DFT results

r²SCAN+rVV10 run on cesium lanthanum indium iodide (CsLaIn4I8) (P1) finished: highest AO figure of merit for longitudinal acoustic waves = 739.10 10⁻¹⁵ s³/kg, Brillouin figure (n⁷p²/ρv)_max = 3716 10⁻⁹ m² s/kg, orientation-averaged dn/dp = 132.36 10⁻³ per GPa, largest stress-optical coefficient = 159.81 per TPa